tetragonal NaLi₂AgHfS₄ in P-42m, no. 111 by HSE (remark: doubtful: it includes the strain energy of another functional's geometry) => ΔE_mix vs. P-43m NaAg₃HfS₄ and P-43m NaLi₃HfS₄ -7.787 meV atom⁻¹